First-principles data

1. Pt₂MnAl intermetallic (P4/mmm): r²SCAN DOS at the Fermi level (SOC included) 0.19 per eV per atom, cohesive energy with SOC 5.17 eV per atom